Computed values

Task: estimate the DFT (r2SCAN) result for the Mn-Ni-Zn compound MnNi4Zn7 in P-1, #2.
Answer: resistivity times mean free path along worst axis 18.2 ×10⁻¹⁶ Ω m²

Q: What does DFT (r2SCAN) give for ThZr2F12 in C2/m?
A: The nearest neighbours (Zr–F) is 2.02 Å and the nearest neighbours (Th–F) is 2.34 Å.

Q: What does DFT (r2SCAN) give for the Mg-Ag-Zn compound Mg3Ag3Zn2 in Immm, #71?
A: The states at the Fermi level is 0.23 per eV per atom.

Task: estimate the DFT (r2SCAN) result for the Rh-Ir compound RhIr in C2/m, #12.
Answer: plasma frequency 7.72 eV, rms Fermi velocity 5.07 ×10⁵ m/s, resistivity times mean free path 4.52 ×10⁻¹⁶ Ω m², lowest plasma frequency 7.28 eV, highest plasma frequency 8.24 eV and resistivity times mean free path along best axis 3.75 ×10⁻¹⁶ Ω m²

Q: What does DFT (r2SCAN) give for Fe2SeS3 in Pm?
A: The field gradient Vzz (Se) is 35.0 ×10²¹ V/m² and the field gradient's asymmetry (Se) is 0.24.

Task: estimate the DFT (r2SCAN) result for lead mercury technetium oxide (PbHgTc2O8) in R-3m, #166.
Answer: mean Bader charge (Pb) 1.60 e, mean Bader charge (Hg) 0.14 e, mean Bader charge (Tc) 2.57 e and mean Bader charge (O) -0.86 e

Q: What does DFT (r2SCAN) give for the Zr-Ti-Pd-Ag compound ZrTiPdAg in P4mm, #99?
A: The volume is 18 Å³/atom.

Task: estimate the DFT (r2SCAN) result for the La-Sc-Au compound LaScAu4 in P4/mmm, #123.
Answer: mean interband ε2 from 800 to 2500 nm 28

Task: estimate the r²SCAN+rVV10 result for tantalum niobium selenide (TaNbSe) in P4/nmm, #129.
Answer: colour CIELAB (L*) 75, colour CIELAB (a*) 1, colour CIELAB (b*) 8 and colour CIELAB (C*) 8

Task: estimate the r²SCAN shifted to the HSE06 gap result for sodium lithium titanium oxide (NaLi3Ti2O6) in C2/m, #12.
Answer: refractive index at 589 nm (nearly perpendicular to the ab plane) 1.98, refractive index at 589 nm (along b) 2.11 and refractive index at 589 nm (at 6° from a) 2.13

Q: What does r²SCAN+rVV10 give for C10H16O5 in P-1?
A: The computed band gap is 4.5 eV.

Q: What does hybrid DFT (HSE06) give for LaBiO2Te in I4mm?
A: The computed band gap is 1.4 eV.